DFT results

Formula	Symmetry	Theory	Result
trigonal SrNpTaO6	P-31c	r²SCAN	minimum Ta–O interatomic distance 2.00 Å; minimum Np–O interatomic distance 2.14 Å; minimum Sr–O interatomic distance 2.57 Å
triclinic K4MnO4	P-1	r²SCAN+U	saturation magnetization 0.21 T
orthorhombic Y2AuN	Cmcm	r²SCAN	11 component of the elastic stiffness tensor in Voigt notation 169 GPa; 12 component of the elastic stiffness tensor in Voigt notation 70.9 GPa; 13 component of the elastic stiffness tensor in Voigt notation 56.6 GPa; 22 component of the elastic stiffness tensor in Voigt notation 188 GPa; 23 component of the elastic stiffness tensor in Voigt notation 95.0 GPa; 33 component of the elastic stiffness tensor in Voigt notation 206 GPa
monoclinic Ba6AsSe2Cl3	C2/m	r²SCAN+rVV10	minimum Ba–As interatomic distance 3.18 Å; minimum Ba–Se interatomic distance 3.22 Å; minimum Ba–Cl interatomic distance 3.26 Å